Task: estimate the ωB97X-D3(BJ) result for the gas-phase reaction WCl5 + cyclo[OSiH2OSiH2OSiH2OSiH2] → W(OSiH2OSiH2OSiH2OSiH2Cl)Cl4 (second reactant: a molecular model of a siloxane ring of four Si; surface modeled: silica) (remark: the new group bends back onto the metal, which a surface may not allow).
Answer: Hirshfeld charge on the W in the product 0.57 e and Hirshfeld charge on the Si at the reaction site in the product 0.40 e